r2SCAN gives a cubic Co2MnAl(111) slab [Fm-3m] (outermost layer a half layer of Mn, subsurface Co) an isotropic surface stress f (tensile positive) of -0.3 N/m.